{"formula": "hydroxylated α-cristobalite SiO2(101) (single silanols, 4.9 OH/nm²)", "case": "band of the Si-O stretch of OH bonded to Hf and Si (one mode per cell) at the reacting site before the step O-HfCl2(OH)* + H2O → O-HfCl(OH)2* + HCl (earlier: HfCl4 binds at O-H and loses Cl as HCl, then H2O replaces the grafted group's Cl with OH, releasing HCl), 1.6 nm² cell", "xc": "r2SCAN+rVV10", "remark": "such values missed their lab check in r2SCAN+rVV10", "band position (harmonic approximation) [cm⁻¹]": 835}
{"formula": "hydroxylated monoclinic HfO2(-111), with 2.3 terminal OH and 2.3 bridging OH per nm², after adding 3.1 HF per nm²", "case": "one impact of a neutral 25 eV Ar atom, incident along the normal, on a line that passes 0.31 Å from Hf 2.1 Å below the top and 1.68 Å from O 1.6 Å below the top, slab at 0 K, at the moment of the greatest force on the projectile", "xc": "DFT (r2SCAN)", "remark": "not checked against measurements; one trajectory, not a mean", "potential energy relative to the slab at rest and the projectile at infinity [eV]": 20.81}